Task: estimate the optB88-vdW result for Ag (+3% (111) biaxial strain) (remark: doubtful).
Answer: strain-induced change in total energy 15.01 meV/atom